Computed values

Formula; Symmetry; System; Method; Volume [Å³/atom]
TaWMo2As4; Pmm2; -; DFT-PBEsol; 16.1
tetragonal Ta2Sn; I4/mmm; -; DFT-r2SCAN; 19.0
Y3As2Bi; P-3m1; -0.8% biaxial strain in the (0001) plane; OFR2; 25.7
orthorhombic TaMo3Au2; Amm2; -; r2SCAN+D3(BJ)-ATM+SOC; 16.3
orthorhombic Ir2PtCu2Al3; Cmm2; -; DFT (LDA); 13.2
orthorhombic Rb2TeS2; Cmc21; -; DFT-PBEsol; 30.7
cubic TiNi4Ga; F-43m; -; BEEF-vdW; 12.5
trigonal TaPdTe3S; P3m1; -; rVV10; 25.5
hexagonal ScHfO2; P63/mmc; -; DFT-HSE06; 11.3
tetragonal SrNbNO2; I4cm; +1% [110] uniaxial strain; SevenNet-l3i5+D3(BJ) (machine-learned potential); 13.5
hexagonal niobium monoselenide; P63/mmc; -; r2SCAN+SOC; 18.0
tetragonal CuAuSn; P42/mmc; -; DFT-r2SCAN; 19.2